Al$_3$NiHf [Pnma]
functional: r2SCAN
electrons per atom (filled shells, Hf 5d): 3.2
band centre from the Fermi level (filled shells, Hf 5d): -2.09 eV
electrons per atom (filled shells, Ni 3d): 8.9
band centre from the Fermi level (filled shells, Ni 3d): -2.69 eV
electrons per atom (filled shells, Al 3p): 2.3
band centre from the Fermi level (filled shells, Al 3p): -3.76 eV